| compound | symmetry | system | method | remark | result |
|---|---|---|---|---|---|
| Ag2Cu | C2/m | Pd substituting for Ag (site 3 of 3), 1 in 24 | SG4 | doubtful: it includes the strain energy of another functional's geometry | substitution energy -0.20 eV |
| AsBaCdMgP | Cmc2₁ | - | HSE | - | calculated band gap 0.80 eV |
| calcium lanthanum gallium silicide (CaLaGaSi) | Amm2 | - | BEEF-vdW | - | near-Fermi-level density of states (DOS, window half-width ≈ 0.4 eV) 0.557 states/eV per atom |
| Pd-Cu compound PdCu₄ | C2/m | - | mBEEF | doubtful: it includes the strain energy of another functional's geometry | E_form -0.08 eV/atom |
| tantalum niobium tin arsenide (Ta₂Nb₁₀Sn₃As) | Pmmm | Mg_Sn defect (next to 10 Nb and 2 Ta), 1 in 6 | PET-MAD-S 1.6 (machine-learned potential) | - | substitution energy 1.81 eV |
| Cd₃SeTe₄Zn₂ | I-4m2 | - | BEEF-vdW | - | average electron effective mass 0.07 m_0 |
| scandium zirconium nitride (ScZrN₂) | P4/mmm | W_Sc defect, 25% W | HSE12s | - | near-Fermi-level density of states (DOS, window half-width ≈ 0.4 eV) 0.227 states/eV per atom |
| niobium titanium molybdenum sulfide (NbTi₂Mo₂S₁₀) | Cm | sheet, 1 layer | HSE06+D3(BJ) | - | work function 6.15 eV |